Calculated properties

* clean tungsten (110) surface, reaction Hf(NMe2)4 → Hf(NMe2)3* + NMe2* (Hf(NMe2)4 = tetrakis(dimethylamido)hafnium) at a full inhibitor layer of pentanenitrile (bound by BuCN → C5H8N* + ½ H2; 2.7 per nm²), slab cell with a surface area of 1.48 nm²: optB88-vdW//r2SCAN+rVV10 (remark: not checked against measurements) transition-state energy (relative to the separated reactants) 0.92 eV, activation barrier (from the adsorbed state) 2.00 eV, shift of the transition-state energy by the inhibitor (inhibited less uninhibited surface, each at its best site) 3.88 eV, reaction energy (from the separated reactants to the adsorbed products) 0.34 eV
* hydroxylated (0001) surface of wurtzite ZnO with 5.6 bridging OH groups per nm², reaction O-[C3H9Si]* + HfCl4 → O-HfCl3* + [C3H9Si]Cl at a full inhibitor layer of (dimethylamino)trimethylsilane (bound by SiMe3(NMe2) + H* → SiC3H9* + C2H7N; 2.8 per nm²), slab cell with a surface area of 1.44 nm²: HSE06-D3(BJ)//r2SCAN+rVV10 (remark: not checked against measurements; the polar slab has an unscreened field; the top may be a constrained point on the way into the layer) transition-state energy (relative to the separated reactants) 0.02 eV
* hydroxylated monoclinic HfO2(-111), with 2.3 terminal OH and 2.3 bridging OH per nm², reaction O-H* + Hf(NMe2)4 → O-Hf(NMe2)3* + HNMe2 (Hf(NMe2)4 = tetrakis(dimethylamido)hafnium) at a full inhibitor layer of (dimethylamino)trimethylsilane (bound by SiMe3(NMe2) + H* → SiC3H9* + C2H7N; 3.1 per nm²), 1.31 nm² cell: rev-vdW-DF2//r2SCAN+rVV10 (remark: not checked against measurements; from a constrained structure, not a true saddle) transition-state energy (relative to the separated reactants) 4.20 eV, activation barrier (from the adsorbed state) 4.78 eV, shift of the transition-state energy by the inhibitor (inhibited less uninhibited surface, each at its best site) 6.30 eV
* model native oxide of Mo: a-MoO$_{3}$, 4.1 OH nm⁻², reaction [C6H6N]* + Ru(tmm)(CO)3 → [C6H6N]Ru(tmm)(CO)2* + CO (Ru(tmm)(CO)3 = tricarbonyl(trimethylenemethane)ruthenium) at a full inhibitor layer of aniline (bound by aniline + OH* → C6H6N* + H2O; 2.7 per nm²), less one molecule per cell,, slab cell with a surface area of 1.46 nm²: r2SCAN+rVV10 (remark: not checked against measurements; a structure isn't fully relaxed; from a constrained structure, not a true saddle; one patch of a glass that a learned potential made) transition-state energy (relative to the separated reactants) 1.17 eV, activation barrier (from the adsorbed state) 2.16 eV
* bare tetragonal W$_{2}$N(001), β-Mo$_{2}$N-type, reaction HfCl4 → HfCl3* + Cl* at a full inhibitor layer of (dimethylamino)trimethylsilane (bound by SiMe3(NMe2) → SiC5H14N* + ½ H2; 2.0 per nm²), less one molecule per cell,, slab cell with a surface area of 1.46 nm²: rev-vdW-DF2//r2SCAN+rVV10 (remark: not checked against measurements; its electronic state is in doubt; the slab has a lower form) transition-state energy (relative to the separated reactants) -2.77 eV, activation barrier (from the adsorbed state) 0.35 eV, shift of the transition-state energy by the inhibitor (inhibited less uninhibited surface, each at its best site) 0.40 eV, reaction energy (from the separated reactants to the adsorbed products) -2.84 eV
* clean TiN(100), reaction Mo(CO)6 → Mo(CO)5* + CO* at a full inhibitor layer of pyridine (bound by pyridine → C5H4N* + ½ H2; 4.5 per nm²), less one molecule per cell,, slab cell with a surface area of 1.78 nm²: optB88-vdW//r2SCAN+rVV10 (remark: not checked against measurements) transition-state energy (relative to the separated reactants) 0.51 eV, shift of the transition-state energy by the inhibitor (inhibited less uninhibited surface, each at its best site) 1.33 eV, reaction energy (from the separated reactants to the adsorbed products) -0.32 eV
* clean copper (111) surface, reaction Hf(NMe2)4 → Hf(NMe2)3* + NMe2* (Hf(NMe2)4 = tetrakis(dimethylamido)hafnium) at a full inhibitor layer of octylphosphonic acid (bound by OctPO3H2 → PC8H18O3* + ½ H2; 5.4 per nm²), less one molecule per cell,, slab cell with a surface area of 1.48 nm²: rev-vdW-DF2//r2SCAN+rVV10 (remark: not checked against measurements; a surface atom is drawn up, over an unknown barrier; from a constrained structure, not a true saddle; its electronic state is in doubt; the inhibitors move aside, over an unknown barrier; the reference layer relaxed to a lower form) transition-state energy (relative to the separated reactants) 4.46 eV, activation barrier (from the adsorbed state) 4.90 eV
* clean cobalt (0001) surface, reaction Ru(EtCp)2 → Ru(EtCp)* + EtCp* (Ru(EtCp)2 = bis(ethylcyclopentadienyl)ruthenium) at a full inhibitor layer of butylphosphonic acid (bound by BuPO3H2 → PC4H10O3* + ½ H2; 5.4 per nm²), slab cell with a surface area of 1.47 nm²: r2SCAN+rVV10 (remark: not checked against measurements; a surface atom is drawn up, over an unknown barrier; the top may be a constrained point on the way into the layer) transition-state energy (relative to the separated reactants) 4.37 eV, shift of the transition-state energy by the inhibitor (inhibited less uninhibited surface, each at its best site) 4.99 eV